First-principles data

Li2MgBr2Cl2 (space group No. 65) | HSE06 | Γ-point frequency of the computational cell's topmost phonon branch 350.4 cm^-1 | energy relative to the composition-weighted average of Li2MgBr4 and Li2MgCl4 in their Cmmm forms 10.24 meV per atom